Calculated properties

ωB97X-D3(BJ) run on gas-phase reaction Nb(CH3)3Cl2 + HI → Nb(CH3)2Cl2I + CH4 finished: Nb-I distance (new bond in the first product) = 2.60 Å, Nb-I Mayer bond order (new bond in the first product) = 1.16, Hirshfeld charge on the Nb in the first product = 0.70 e, H-C distance (new bond in the second product) = 1.10 Å, H-C Mayer bond order (new bond in the second product) = 1.00